ZnSnPAs (I2_12_12_1)
functional: GGA-PBEsol
remark: without LO-TO splitting
highest optical phonon frequency at Γ: 323 cm^-1

HfFe6Ge6 (P6/mmm)
functional: GGA-PBE
unit-cell edge length a: 5.053 Å
unit-cell parameter c: 8.082 Å
ρ_calc: 8.822 g/cm^3
average distance from each atom to its closest neighbor: 2.518 Å
lab value: a = 5.045, c = 8.032 Å (X-ray diffraction)

ordered In1.5Ga0.5O3 (R3), +1.2% biaxial strain in the (0001) plane
functional: PET-OMAD-S (machine-learned potential)
total energy per atom referenced to zero strain: 3.616 meV atom⁻¹
direction-averaged in-plane stress σip (positive for tension): 3.995 GPa

V2Se3Te (P3m1)
functional: LDA
total magnetic moment per atom: 0.1 μB per atom

MoAl2 (I4/mmm)
functional: vdW-DF-C09
density of states within about 0.2 eV of the Fermi energy: 0.939 states/eV per atom
average Fermi velocity: 3.022 10⁵ m/s

SbScSe2Te (R3m)
functional: PET-OMAD-S+D3(BJ) (machine-learned potential)
softest optical mode frequency at q = 0 (negative if unstable): 55.03 cm^-1

cubic diamond (C)
functional: LDA
relative total energy (P63/mmc phase taken as zero): -11.75 meV atom⁻¹

RbLaAu4O8 (I-4)
functional: GGA-PBEsol
unit-cell edge length a: 6.283 Å
unit-cell parameter c: 10.18 Å
ρ_calc: 9.427 g/cm^3
average distance from each atom to its closest neighbor: 2.092 Å